## the aqueous oxidation of the Ge-Sn bond of GeH2(OH)-SnH3 (a cluster model of GeSn) by peracetic acid, 3 further explicit waters, etchant at 1 mol/L, one-step oxidation
PBE0-D3(BJ)/SMD//B3LYP-D4 results
remark: this method missed its lab check; B3LYP-D4 and ωB97M-V disagree, so the saddle may be misplaced
Gibbs free energy barrier at 25 °C (largest rise from the reactants or any preceding minimum): 102.4 kJ/mol
log10 of the Eyring rate constant per bond (s⁻¹) at 25 °C and 1 M etchant: -5.1

## the aqueous cleavage of the Si-Si bond of Si(SiH3)F2-SiH3 (a cluster model of silicon) by HF with H3O⁺, 3 further explicit waters, etchant at 1 mol/L, its parts already together, an alternative to the lowest path found, direct path with no adduct
LC-ωPBE-D3(BJ)/SMD//B3LYP-D4 results
remark: this method missed its lab check
Gibbs free energy barrier at 25 °C (largest rise from the reactants or any preceding minimum): 136.9 kJ/mol